Simulation summary

Crystal & Space group & System & Functional & Remark & Result & experimental value \\
\hline
Ag2CdGeS4 & I-42m & +2% uniaxial strain along [100] & PBEsol+D3(BJ) & - & mean atomic volume 22.0 Å³/atom & - \\
GaGe2Sb & I-42d & P = 1.5 GPa & r²SCAN & - & mean atomic volume 25.4 Å³/atom & - \\
Al3Ba & Pmmm & - & r²SCAN & - & N(E) within ~0.2 eV of EF 0.322 states/eV per atom; directionally averaged bare plasma frequency 6.224 eV; orientationally averaged ρλ figure of merit 14.60 10⁻¹⁶ Ω m² & - \\
ordered Zn0.8Hg0.2S & R3m & - & PBEsol & without LO-TO splitting & highest optical phonon frequency at Γ 338 cm-1 & - \\
Ir5Pt3 & P4/mmm & - & HISS & - & computed band gap Eg 0.00 eV & - \\
Ir3Li & P4/mmm & with the lattice vectors of Ir3Zn & SCAN & doubtful & N(E) within ~0.2 eV of EF 0.662 states/eV per atom & - \\
W2CSi & Pmm2 & - & HSE06 & - & bulk modulus B0 274 GPa & - \\
Bi2CeLi3 & P-3m1 & biaxially strained by +0.75% in the (10-10) plane & HSE06 & - & magnetization M 0.17 μB/atom & - \\
GaPt2Ti & P63/mmc & - & rev-vdW-DF2 & - & N(E) within ~0.2 eV of EF 0.553 states/eV per atom & - \\
B2 CoSi & - & uniaxial [001] strain of +1% & PBEsol & - & lowest optical phonon frequency at Γ (imaginary shown as negative) 281.7 cm-1 & - \\
BaZnSi & P-6m2 & - & optB88-vdW & - & E_form -0.45 eV atom⁻¹ & - \\
AlCHfSc2 & P4/mmm & - & rSCAN & - & N(E) within ~0.4 eV of EF 0.379 states/eV per atom & - \\
F6LuRh & R-3 & - & PBEsol & - & lowest optical phonon frequency at Γ (imaginary shown as negative) 97.64 cm-1; ε∞ (isotropic average) 2.781; isotropically averaged refractive index n(λ → ∞) 1.668 & - \\
ScPdNi4 & F-43m & - & SG4 & - & mean atomic volume 12.4 Å³/atom & - \\
Bi2K3LuO8 & P-3m1 & - & SevenNet-0 (machine-learned potential) & without LO-TO splitting & highest optical phonon frequency at Γ 690 cm-1 & - \\
ordered Zr0.5Ti0.5O2 & Pc & - & PBEsol & - & mean atomic volume 10.8 Å³/atom & - \\
Co3InN & Pm-3m & - & r²SCAN+rVV10 & - & E_form -0.05 eV atom⁻¹ & - \\
BiS3Sc & P21/m & with the lattice vectors of BiInS3 & r²SCAN+rVV10 & - & computed direct band gap 1.941 eV & - \\
VFeSb & P63/mmc & - & HISS & doubtful & magnetization M 1.33 μB/atom & - \\
Cu3Au-type Ni3Pt & - & biaxially strained by +1% in the (110) plane & PBEsol & - & magnetization M 0.61 μB/atom & unstrained Ni3Pt (Cu3Au type, Pm-3m): saturation moment per atom = 0.415 μB (0 K, ordered state) \\
In2Al4N5As & Cm & - & PET-OMat-S (machine-learned potential) & - & polycrystalline transverse sound velocity 3.633 km s⁻¹; Debye temperature from elastic wave velocities 501.7 K & - \\
Cu2NbSi4Ta & P4mm & - & PBEsol & - & elastic constant C33 274.1 GPa; elastic constant C44 128.1 GPa; Poisson's ratio (Voigt–Reuss–Hill average) 0.242; speed of sound (longitudinal, polycrystalline) 6.542 km s⁻¹; polycrystalline transverse sound velocity 3.818 km s⁻¹; Debye temperature from elastic wave velocities 526.4 K & - \\
half-Heusler CoMnTe & - & - & LDA+SOC & - & N(E) within ~0.2 eV of EF 0.415 states/eV per atom; max. atomic spin moment ms 3.301 μ_B; maximum absolute local orbital moment 0.031 μ_B & - \\
W3Mo & Cmcm & - & TPSS & - & N(E) within ~0.2 eV of EF 0.462 states/eV per atom & - \\
BrI2Sc & P21/m & - & optB88-vdW & doubtful: it includes the strain energy of another functional's geometry & E_form -1.69 eV atom⁻¹ & - \\
AtBa2CsO6 & R-3 & - & r²SCAN & - & crystallographic density Dx 5.989 g cm⁻³; average nearest-neighbor distance 2.222 Å; lattice parameter along the a axis 6.713 Å; lattice parameter c 15.21 Å; ⟨dNN⟩ (Cs site, 6-fold coordination) 2.920 Å & - \\
GaGeV4 & P4/mmm & biaxially strained by -1% in the (001) plane & SevenNet-l3i5 (machine-learned potential) & - & mean atomic volume 13.8 Å³/atom & - \\
AlGaIn3N5 & R3m & - & PET-OMAD-S (machine-learned potential) & - & mean atomic volume 13.6 Å³/atom & - \\
ordered MgAs0.5P3.5 & P1 & biaxially strained by -1% in the (001) plane & HSE06 & - & lattice parameter along the a axis 5.084 Å; cell parameter along the b axis 5.149 Å; lattice parameter c 7.642 Å; crystallographic density Dx 2.855 g cm⁻³; average nearest-neighbor distance 2.273 Å; distance from arsenic to the closest atom in its first coordination shell 2.287 Å & - \\
CCl2LuSc & P2/m & - & LAK & doubtful: it includes the strain energy of another functional's geometry & E_form -1.81 eV atom⁻¹ & - \\
Co3GaMg2 & R-3m & - & SevenNet-l3i5 (machine-learned potential) & - & lowest optical phonon frequency at Γ (imaginary shown as negative) 99.49 cm-1 & - \\
F6Tl2V & Fm-3m & uniaxial [111] strain of +1.6% & MACE-MPA-0 (machine-learned potential) & - & strain energy 0.206 meV/atom; uniaxial stress σ (positive in tension) 0.170 GPa & - \\